{"compound": "CrAsO4 (chromium arsenate)", "space_group": "P-42_1m, No. 113", "method": "PBE+U", "crystal density [g cm⁻³]": 5.31}
{"compound": "cesium yttrium telluride CsYTe2", "space_group": "R-3m, No. 166", "method": "r²SCAN", "crystal density [g cm⁻³]": 4.98, "signed distance to the hull of all other phases (positive above) [meV/atom]": -80, "E_coh [eV atom⁻¹]": 4.00}
{"compound": "strontium iron ruthenium oxide Sr2FeRuO6", "space_group": "P4/mmm, No. 123", "method": "r²SCAN", "crystal density [g cm⁻³]": 5.95, "signed distance to the hull of all other phases (positive above) [meV/atom]": 45, "E_coh [eV atom⁻¹]": 5.34, "density of states at the Fermi level [per eV per atom]": 0.17}
{"compound": "rubidium gold selenide RbAuSe3", "space_group": "C2/c, No. 15", "method": "r2SCAN+rVV10", "crystal density [g cm⁻³]": 5.60, "E_coh [eV atom⁻¹]": 3.01}
{"compound": "V2H", "space_group": "P42/nnm", "method": "r²SCAN", "crystal density [g cm⁻³]": 5.86, "signed distance to the hull of all other phases (positive above) [meV/atom]": 34, "E_coh [eV atom⁻¹]": 4.05, "density of states at the Fermi level [per eV per atom]": 0.76}
{"compound": "cesium potassium sodium antimonide Cs3K2NaSb2", "space_group": "Pmc2_1, No. 26", "method": "GGA-PBE", "crystal density [g cm⁻³]": 3.21, "signed distance to the hull of all other phases (positive above) [meV/atom]": 8, "E_coh [eV atom⁻¹]": 1.70}
{"compound": "LiCoBe4", "space_group": "F-43m", "method": "r²SCAN", "crystal density [g cm⁻³]": 3.15, "signed distance to the hull of all other phases (positive above) [meV/atom]": 152, "E_coh [eV atom⁻¹]": 3.58, "density of states at the Fermi level [per eV per atom]": 0.45}
{"compound": "ahrensite (iron orthosilicate)", "lab value": "density 4.849 g/cm³ (γ (spinel), 296 K, X-ray diffraction)", "method": "GGA-PBE", "crystal density [g cm⁻³]": 4.82, "signed distance to the hull of all other phases (positive above) [meV/atom]": 149, "E_coh [eV atom⁻¹]": 5.51, "density of states at the Fermi level [per eV per atom]": 0.44}